Simulation summary

optB88-vdW predicts that Nb2O5 (space group P21/m) (+2.4% uniaxial strain along [100]) (remark: doubtful) has an electron effective mass of 0.98 mₑ. When Nb2O5 (α) is measured, the electron mass is 4 m_e (oxygen-deficient, n-type, Seebeck effect). PW91 predicts that KO4Cl (space group I41/a) has an electron effective mass of 0.62 mₑ.